Task: estimate the HSE06 result for Ag₂O₃ (Fdd2, #43).
Answer: net magnetic moment 0.00 μB/atom

Task: estimate the r2SCAN result for Ni₃In (P6₃/mmc, #194).
Answer: density 9.52 g/cm³, energy above competing phases 54 meV/atom, cohesive energy 4.13 eV/atom and states at Fermi level 0.64 per eV per atom

Task: estimate the r2SCAN result for KCuTe (P6₃/mmc, #194).
Answer: calculated least direct gap 1.08 eV

Q: What does r2SCAN+rVV10 give for SrTe2 (I4/mcm)?
A: The formation energy is -1.34 eV/atom.

Q: What does r2SCAN, quasi-harmonic to first order give for CrCoSi (Pnma, #62)?
A: The mean linear thermal expansion at 300 K by r2SCAN is 8.85 10⁻⁶/K, the mean linear thermal expansion from 300 to 1000 K by r2SCAN is 9.9 10⁻⁶/K, the mean Grüneisen parameter at 300 K by r2SCAN is 1.47 and the thermal pressure coefficient at 300 K by r2SCAN is 4.31 MPa/K.

Q: What does Boltzmann equation in the hybrid HSE06 give for AlMoO₃ (P2₁/m, #11) (remark: without scattering by spins)?
A: The ratio of the best direction's lattice thermal conductivity to the worst's at 300 K by the Boltzmann equation in HSE06 is 2.31, the lattice thermal conductivity in its worst direction at 300 K by the Boltzmann equation in HSE06 is 14.00 W/(m K) and the mean lattice thermal conductivity in HSE06 at 300 K is 21.4 W/(m K).

Task: estimate the r2SCAN result for the (101) face of gamma-P₃N₅ (Imm2, #44) (remark: may be polar).
Answer: surface energy 1.72 J/m2

Q: What does r2SCAN+rVV10 give for the (001) face of NaLiTe (Pnma, #62)?
A: The surface energy is 0.47 J/m2.

When Bi2O2(SeO3) (Aem2) is measured, the formation enthalpy is -959.49 kJ/mol (298.15 K, solution reaction calorimetry).
Task: estimate the r2SCAN+D4 result for alpha-Bi₂O₂(SeO₃) (Aem2, #39).
Answer: formation energy -1.25 eV/atom

Q: What does r2SCAN give for CsCeSiSe₄ (P2₁2₁2₁, #19)?
A: The formation energy is -1.50 eV/atom.

Q: What does r2SCAN give for LaGa₂H₂ (P-3m1, #164)?
A: The shear modulus is 66 GPa and the Young's modulus is 153 GPa.

When ZnGeP2 (I-42d) is measured, the formation enthalpy is -96.7 kJ/mol, or -0.251 eV/atom.
Q: What does r2SCAN+rVV10 give for chalcopyrite ZnGeP₂?
A: The formation energy is -0.28 eV/atom.